Computed values

We ran MACE-MPA-0 (machine-learned potential) on neutral V(O) in InOScY2 (P4/mmm, no. 123) (30-atom simulation cell, with respect to the elemental phases) and found that its formation enthalpy is 6.74 eV.
When a neutral P vacancy (next to 1 As and 3 Ga) in Ga3P2As (C2/m) (36-atom cell, from the pure elements) is calculated with SevenNet-0 (machine-learned potential), the formation enthalpy is 1.43 eV.
When neutral V(La) (12-fold site) in Ga2La2Ni3 (P21/m, no. 11) (28-atom simulation cell, with respect to the elemental phases) is calculated with MACE-MPA-0 (machine-learned potential), the formation enthalpy is 2.90 eV.
When neutral H(i) in C2N5Zr7 (P-1, no. 2) (28-atom simulation cell, with respect to the elemental phases) is calculated with r2SCAN+SOC (remark: doubtful: it includes the strain energy of another functional's geometry), the formation enthalpy is 1.42 eV.
We ran r²SCAN on neutral V(N) (site 4 of 4) in InN3Sc2 (Pmmm, no. 47) (48-atom simulation cell, with respect to the elemental phases) and found that its formation enthalpy is 4.37 eV.
When a neutral P vacancy (site 5 of 7) in Ga6Al2P7Sb (P1) (32-atom cell, from the pure elements) is calculated with PBEsol (remark: doubtful), the formation enthalpy is 3.17 eV.
We ran PBEsol+D3 on neutral V(Ga) (site 4 of 4) in AlGa2InSe4 (P3m1, no. 156) (48-atom simulation cell, with respect to the elemental phases) (remark: doubtful: it includes the strain energy of another functional's geometry) and found that its formation enthalpy is 2.54 eV.
We ran r²SCAN on neutral Mn(Mg) (next to 2 Ga and 10 Mg) in GaMg14Mn (P-6m2, no. 187) (48-atom simulation cell, with respect to the elemental phases) and found that its formation enthalpy is 0.28 eV.
When neutral Ti(Hf) in HfN2Ti (P63/mmc, no. 194) (32-atom simulation cell, with respect to the elemental phases) is calculated with PET-OMAD-S (machine-learned potential), the formation enthalpy is -0.01 eV.
When a neutral N vacancy (site 3 of 3) in Hf5TiC3N3 (P3m1) (36-atom cell, from the pure elements) is calculated with HSE06 (remark: doubtful: it includes the strain energy of another functional's geometry), the formation enthalpy is 3.26 eV.
When neutral V(Cu) in CuFeI4 (C2, no. 5) (36-atom simulation cell, with respect to the elemental phases) is calculated with PBEsol, the formation enthalpy is 0.69 eV.
We ran PET-OMAD-S (machine-learned potential) on neutral V(Al) (next to 8 Al and 5 Cu) in AgAl5Cu2 (Cm, no. 8) (24-atom simulation cell, with respect to the elemental phases) and found that its formation enthalpy is 0.99 eV.
When neutral V(Sb) (site 1 of 6) in As2Ga7InSb6 (P1, no. 1) (32-atom simulation cell, with respect to the elemental phases) is calculated with MS-PBEl (remark: doubtful: it includes the strain energy of another functional's geometry), the formation enthalpy is 2.63 eV.
We ran PET-MAD-S 1.6 (machine-learned potential) on neutral V(Mo) (site 3 of 3) in AlMo5Nb6 (C2/m, no. 12) (24-atom simulation cell, with respect to the elemental phases) and found that its formation enthalpy is 2.47 eV.
We ran PET-OMAD-S (machine-learned potential) on neutral V(C) in CRhTi2 (R-3m, no. 166) (28-atom simulation cell, with respect to the elemental phases) and found that its formation enthalpy is 2.20 eV.
When neutral Ce(Rh) (next to 3 Ce and 6 Pb) in CePbRh (P-62m, no. 189) (27-atom simulation cell, with respect to the elemental phases) is calculated with PBEsol, the formation enthalpy is 2.32 eV.
When a neutral Li interstitial in Sc2CrH6 (Fm-3m) (36-atom cell, from the pure elements) is calculated with PBEsol, the formation enthalpy is 0.64 eV.
We ran PBEsol on a neutral P-on-In antisite (next to 4 As) in In2Ga5P2As5 (Imm2) (28-atom cell, from the pure elements) and found that its formation enthalpy is 1.90 eV.
When neutral O(i) in Au2Ca (Imma, no. 74) (supercell size: 24 atoms, chemical potential limit: Ca-rich) is calculated with HSE06 (remark: doubtful: it includes the strain energy of another functional's geometry), the formation enthalpy is -2.15 eV.
We ran MACE-MPA-0 (machine-learned potential) on a neutral S vacancy in Cu3AsS4 (P-43m) (32-atom cell, from the pure elements) and found that its formation enthalpy is 0.71 eV.
We ran MACE-MPA-0+D3(BJ) (machine-learned potential) on neutral V(As) (next to 4 In) in As3GaIn3P (P1, no. 1) (32-atom simulation cell, with respect to the elemental phases) and found that its formation enthalpy is 1.51 eV.
We ran r2SCAN+SOC on a neutral Ir vacancy in IrRh (Pmmn) (32-atom cell, Ir-rich) (remark: doubtful: it includes the strain energy of another functional's geometry) and found that its formation enthalpy is 1.87 eV.
When neutral H(i) in Al4O7Zn (C2/c, no. 15) (48-atom simulation cell, with respect to the elemental phases) is calculated with HSE06 (remark: doubtful: it includes the strain energy of another functional's geometry), the formation enthalpy is 3.02 eV.
When neutral Se(i) in Mo4SSe6Te (P3m1, no. 156) (48-atom simulation cell, with respect to the elemental phases) is calculated with optB88-vdW (remark: doubtful: it includes the strain energy of another functional's geometry), the formation enthalpy is 2.98 eV.